OH- and H-passivated Si(100)-2×1 (one of each per dimer, OH lining one side of the row and H the other), N atom (in a molecule with no bond to the surface; bonded to 2 N; accepting an H bond from O) of intact adsorbed benzotriazole, surface concentration Γ = 0.85 nm⁻²
functional: r2SCAN+rVV10
remark: the surface is metastable, as it has a lower form
N-N bond length (min): 1.30 Å
longest N-N bond distance: 1.34 Å
length of the hydrogen bond accepted from oxygen, measured between H and the acceptor: 2.03 Å
height along the surface normal, measured from the adsorbate-free slab's topmost heavy atom: 1.7 Å